r2SCAN meta-GGA gives LaTaP$_{2}$Cl$_{2}$ [R$\bar{3}$m, #166] (P = 4 GPa) an atomic volume of 22.0 A^3/atom.
DFT (PBE) predicts that SrPbNb2O6 [P4/mmm] (-1% uniaxial strain along [001]) has a unit cell dimension a of 4.077 Å, a c lattice constant of 8.085 Å, a calculated density of 7.125 g/cm^3, a mean NN distance of 2.192 Å, a shortest bond length from O to its first coordination sphere of 2.003 Å and a d$_{max}$ from O to its first coordination shell of 2.040 Å.
PBE+U predicts that Fe$_{2}$MoO$_{4}$ [Imma, #74] has a ΔH$_{f}$ of -1.71 eV/atom.
HSE06@PBE predicts that In2AlN3 [P3m1] (+1% biaxial strain in the (0001) plane) has a calculated band gap of 1.23 eV.
RPBE predicts that a two-dimensional crystal of WPt$_{2}$Se$_{6}$ (remark: doubtful: the average over energy may be far from the value at the Fermi level itself, and can even change the other way) has an average DOS within approximately ±0.2 eV of the Fermi level of 0.672 states/eV per atom.
MACE-MPA-0 (machine-learned potential) gives BaSrRu$_{2}$O$_{6}$ [P4/mmm, #123] (remark: without LO-TO splitting) a maximum zone-center phonon frequency (no LO-TO splitting) of 594 cm⁻¹.
DFT (PBEsol) gives Ga$_{3}$AlAs$_{3}$Sb [Cm, #8] (sheared by +5.4% between the [010] and [100] axes) (remark: doubtful) a d$_{max}$ from As to its first coordination shell of 2.500 Å.
MACE-MPA-0 (machine-learned potential) gives Mn5Si3-type Zr$_{5}$Si$_{3}$ a ΔH$_{f}$ of -0.81 eV/atom. Experimentally, it has a formation enthalpy of -614.2 kJ/mol (hexagonal).